According to PET-OMAD-S (machine-learned potential), Ag2ZnSiSSe3 (Cm) (biaxially strained by -1.6% in the (100) plane) has a volume of 22 Å³ per atom.
According to DFT-HSE06, TaZrMoP3 (R3) has a calculated band gap of 0.0 eV.